DFT results

DFT (PBE) gives ordered Ta0.5Nb0.5N (#6) (+2% biaxial strain in (001), no Poisson relaxation) a mean nearest-neighbor separation of 2.254 Å, a shortest bond length from Ta to its first coordination sphere of 2.236 Å and a d_max from Ta to its first coordination shell of 2.280 Å. DFT (PBE) predicts that NaVOH3 (#2) (remark: not the ground state) has a mass density of 2.337 g cm⁻³, a mean nearest-neighbor separation of 1.855 Å, an a-axis length of 4.746 Å, a unit-cell edge length b of 5.101 Å, a length of lattice vector c of 5.591 Å and an average distance from the V site to its 6 nearest neighbors of 1.794 Å. DFT (PBE) gives Zr2Co3Ga (P63/mmc) a heat of formation of -0.4 eV/atom. DFT (PBEsol) predicts that Ni5Co3Al8 (Pmmm) has a density of states within about 0.4 eV of the Fermi energy of 0.506 states/eV per atom, a spin polarization near the Fermi level of 0.37 % and a largest atomic spin magnetic moment of 0.521 Bohr magnetons.